formula, symmetry, system, functional, remark, result
CaCu3Sn4O12, Im-3, -, DFT-HSE06, -, calculated largest energy gap near the Fermi level 3.160 eV; calculated occupied-unoccupied gap 3.160 eV; highest spin magnetic moment among all atomic sites 0.747 μB
Hf2NiSi2, C2/m, "neutral Ni vacancy, 30-atom cell, chemical potentials of the pure elements", DFT-HSE06, doubtful: it includes the strain energy of another functional's geometry, formation energy 2.1 eV